| compound | case | theory | remark | result |
|---|---|---|---|---|
| a free-standing (101) film of 5 cation layers cut from tetragonal (P42/nmc) HfO2 | indexed on a 3.6 × 3.6 × 5.2 Å cell, with 1 × (O replaced by 2 F) on each face per 45 Å² cell | r²SCAN+rVV10 | not checked against measurements; it may have no barrier to the lower form; only metastable | (d_1,2 − d_bulk)/d_bulk for cation planes numbered from the surface (mean over both sides of the slab) -0.1 %; (d_2,3 − d_bulk)/d_bulk for cation planes numbered from the surface (mean over both sides of the slab) 0.2 % |
| free-standing (011) slab of antipolar orthorhombic (Pbca) ZrO2 with 7 cation layers | indexed on a 10.1 × 5.3 × 5.1 Å cell, bare | r²SCAN+rVV10 | this method missed its lab check | (d_1,2 − d_bulk)/d_bulk for cation planes numbered from the surface (mean over both sides of the slab) -10.0 %; (d_2,3 − d_bulk)/d_bulk for cation planes numbered from the surface (mean over both sides of the slab) 2.8 %; (d_3,4 − d_bulk)/d_bulk for cation planes numbered from the surface (mean over both sides of the slab) -0.1 % |
| unsupported 6-cation-layer Hf0.5Zr0.5O2 (110) slab cleaved from the tetragonal P42/nmc phase | indexed on a 3.6 × 3.6 × 5.2 Å cell, Hf and Zr in alternate planes, with 3 H2O taken up on each face per 26 Å² cell | r²SCAN+rVV10 | not checked against measurements; some molecules are loosely bound and turn easily; sensitive to the arrangement of H | expansion (+) or contraction (−) of the 1–2 cation layer spacing relative to bulk (numbering starts at the face with the higher vacuum level) 0.0 %; expansion (+) or contraction (−) of the 2–3 cation layer spacing relative to bulk (numbering starts at the face with the higher vacuum level) -0.3 %; expansion (+) or contraction (−) of the 3–4 cation layer spacing relative to bulk (numbering starts at the face with the higher vacuum level) 0.1 %; expansion (+) or contraction (−) of the 4–5 cation layer spacing relative to bulk (numbering starts at the face with the higher vacuum level) -0.2 %; expansion (+) or contraction (−) of the 5–6 cation layer spacing relative to bulk (numbering starts at the face with the higher vacuum level) 0.0 % |
| freestanding ZnO thin film with (10-10) orientation and 6 cation layers derived from the wurtzite structure (P63mc) | 2×1 cell, with 1 H2O taken up on each face per 34 Å² cell | r²SCAN+rVV10 | not checked against measurements | (d_1,2 − d_bulk)/d_bulk for cation planes numbered from the surface (mean over both sides of the slab) -0.9 %; (d_2,3 − d_bulk)/d_bulk for cation planes numbered from the surface (mean over both sides of the slab) -0.2 %; (d_3,4 − d_bulk)/d_bulk for cation planes numbered from the surface (mean over both sides of the slab) -0.1 % |
| (-201)-oriented freestanding β-Ga2O3 (C2/m) film 6 cation layers thick | indexed on a 12.2 × 3.0 × 5.8 Å cell, 2×1 cell, with 2 H2O taken up on each face per 45 Å² cell | r²SCAN+rVV10 | not checked against measurements | (d_1,2 − d_bulk)/d_bulk for cation planes numbered from the surface (mean over both sides of the slab) 3.5 %; (d_2,3 − d_bulk)/d_bulk for cation planes numbered from the surface (mean over both sides of the slab) -0.7 %; (d_3,4 − d_bulk)/d_bulk for cation planes numbered from the surface (mean over both sides of the slab) 0.9 % |
| (210) slab in vacuum with 16 cation layers cleaved from bulk rock-salt MgO (space group Fm-3m) | 2×1 cell, with 2 H2O taken up on each face per 39 Å² cell | r²SCAN+rVV10 | not checked against measurements | (d_1,2 − d_bulk)/d_bulk for cation planes numbered from the surface (mean over both sides of the slab) -23.9 %; (d_2,3 − d_bulk)/d_bulk for cation planes numbered from the surface (mean over both sides of the slab) 15.0 %; (d_3,4 − d_bulk)/d_bulk for cation planes numbered from the surface (mean over both sides of the slab) -1.7 %; (d_4,5 − d_bulk)/d_bulk for cation planes numbered from the surface (mean over both sides of the slab) -1.2 %; (d_5,6 − d_bulk)/d_bulk for cation planes numbered from the surface (mean over both sides of the slab) 0.2 %; (d_6,7 − d_bulk)/d_bulk for cation planes numbered from the surface (mean over both sides of the slab) 0.8 % |
| freestanding AlN thin film with (0001) orientation and 6 cation layers derived from the wurtzite structure (P63mc) | 2×2 cell, with 4 × (OH⁻ added on the positive face and H⁺ added on the negative face) per 33 Å² cell | r²SCAN+rVV10 | not checked against measurements | percent change in the distance between cation planes 1 and 2 with respect to the bulk (counting from the positively polarized surface) 17.1 %; percent change in the distance between cation planes 2 and 3 with respect to the bulk (counting from the positively polarized surface) 0.9 %; percent change in the distance between cation planes 3 and 4 with respect to the bulk (counting from the positively polarized surface) 1.4 %; percent change in the distance between cation planes 4 and 5 with respect to the bulk (counting from the positively polarized surface) 1.3 %; percent change in the distance between cation planes 5 and 6 with respect to the bulk (counting from the positively polarized surface) 1.6 % |
| substrate-free ultrathin film of anatase-type TiO2 (parent space group I41/amd, (101) orientation, 4 cation layers) | 2×1 cell, with 2 HCl taken up on each face per 39 Å² cell | r²SCAN+rVV10 | not checked against measurements | (d_1,2 − d_bulk)/d_bulk for cation planes numbered from the surface (mean over both sides of the slab) 0.4 %; (d_2,3 − d_bulk)/d_bulk for cation planes numbered from the surface (mean over both sides of the slab) 0.5 % |
| (001)-cut slab of θ-Al2O3 (C2/m) with 3 cationic layers and vacuum on both sides | indexed on a 11.8 × 2.9 × 5.6 Å cell, bare | r²SCAN+rVV10 | this method missed its lab check | expansion (+) or contraction (−) of the 1–2 cation layer spacing relative to bulk (numbering starts at the face with the higher vacuum level) 0.2 %; expansion (+) or contraction (−) of the 2–3 cation layer spacing relative to bulk (numbering starts at the face with the higher vacuum level) 0.9 % |
| free-standing (100) film of 7 cation layers cut from body-centred tetragonal (P42/mnm) GaN | indexed on a 5.5 × 5.5 × 3.2 Å cell, bare | r²SCAN+rVV10 | this method missed its lab check | (d_1,2 − d_bulk)/d_bulk for cation planes numbered from the surface (mean over both sides of the slab) -4.3 %; (d_2,3 − d_bulk)/d_bulk for cation planes numbered from the surface (mean over both sides of the slab) -1.0 %; (d_3,4 − d_bulk)/d_bulk for cation planes numbered from the surface (mean over both sides of the slab) -0.4 % |